Computed values

[HSE06 hybrid DFT] CsRb2InCl4 (P2/m): calculated band gap = 4.40 eV
[r2SCAN meta-GGA] Ga₄InSb₂As₃ (R3m): lowest q = 0 optical phonon frequency ν_opt (minus sign if imaginary) = 30.88 cm^-1, isotropic average of the lattice thermal conductivity tensor at 300 K = 11.60 W m⁻¹ K⁻¹, κ_lat ⊥ c at 300 K = 13.94 W m⁻¹ K⁻¹, isotropic average of the lattice thermal conductivity tensor at 300 K in the absence of isotopic disorder = 11.76 W m⁻¹ K⁻¹